H-terminated Si0.5Ge0.5(100)-(2×1), one H per dimer atom, with Cl replacing H at 6.5 nm⁻², recoil ejection of GeCl from the surface, kick along the outward normal to the group GeCl as a whole, which has 3 Ge-Si bonds to the surface and whose Ge lies 2.09 Å below the highest atom, 1.22 nm² cell at 0 K, one trajectory after a recoil of 7.902 eV by r2SCAN molecular dynamics → force pulling the GeCl back (at 14.89 fs) 3.08 eV/Å, force pulling the GeCl back (at 30.22 fs) 4.06 eV/Å, force pulling the GeCl back (at 47.61 fs) 2.86 eV/Å, force pulling the GeCl back (at 72.01 fs) 1.33 eV/Å, force pulling the GeCl back (at 95.86 fs) 1.16 eV/Å, force pulling the GeCl back (at 127.66 fs) 0.92 eV/Å